Compound; Space group; System; Theory; E_f [eV atom⁻¹]; measured
Na4AuSb2; R-3m; -; r2SCAN+rVV10; -0.42; -
RbLuAgTe₄; P4/nmm, no. 129; -; PBEsol; -0.74; -
IrSeI; F4̄3m, no. 216; -; optB86b-vdW; -0.15; -
rock-salt TiC; Fm-3m; -; r²SCAN; -0.98; formation enthalpy -43.9 kcal/mol (cubic face-centered)
Ba₅Gd₂Te₄Se₄; Cmmm, no. 65; -; r2SCAN+rVV10; -2.06; -
HfTiN₂Cl₂; P2/m, no. 10; -; r2SCAN+rVV10; -2.01; -
Hf4Zr2Ni3; I4/mcm; -; PBE; -0.33; -
SrPt₃Al₂; P6/mmm, no. 191; -; PBE; -1.02; -
YScN₂; R3̄m, no. 166; -; PBE; -1.75; -
Mo₂NH; P6₃/mmc, no. 194; nonmagnetic calculation; r²SCAN; -0.35; -
Mg₃Fe₂SnS₈; R3̄m, no. 166; -; r²SCAN; -0.95; -
YVGe; P4/nmm; -; r²SCAN; -0.65; -
Ti₂Nb₂S₅; R3m, no. 160; -; r2SCAN+D4; -1.46; -
KNaOs2O6; Imma; -; r²SCAN; -1.39; -
Cs2LiYBi2; P-4m2; -; r2SCAN+rVV10; -0.79; -
Sr2MgP2; P21/c; -; r2SCAN+rVV10; -1.22; -
HfTaTeI₇; P1̄, no. 2; -; r2SCAN+D4; -0.73; -
Ac₃Cu₃Sb₄; I4̄3d, no. 220; -; r²SCAN; -0.90; -
Na₂LiSb; F4̄3m, no. 216; -; r2SCAN+rVV10; -0.59; -
Co6IrPt; Fm-3m; -; r²SCAN; -0.03; -
CuPt3O6; Cmmm; -; PBE; -0.46; -
Pr₆Ni₄O₁₃; Amm2, no. 38; -; r2SCAN+U; -2.72; -
KCdAu3(CN)6; P312; -; r²SCAN; 0.12; -
LiMnIO₆; P312, no. 149; -; r²SCAN; -1.21; -
N₂H₂S₃Cl₄; C2, no. 5; -; r2SCAN+D4; -0.02; -
Tb₅O₄(SeO₃)₂Cl₃; C2/m, no. 12; -; HSE06; -2.70; -
Cs₂Te; Fm3̄m, no. 225; -; PBE; -1.04; Cs2Te (Pnma): formation enthalpy -361.42 kJ/mol (solution calorimetry)
K₄ZnAs₂; R3̄m, no. 166; -; HSE06; -0.51; -
Ti₂ReB₆; P6̄m2, no. 187; -; PBE; -0.62; -
Hf3Ta2Si3N; P63/mcm; -; r²SCAN; -1.08; -
Ga₂TeS₂; I4₁md, no. 109; -; r²SCAN; -0.70; -
CrBr₂; C2/m, no. 12; -; r²SCAN; -1.01; formation enthalpy -302.1 kJ/mol (monoclinic, 298 K)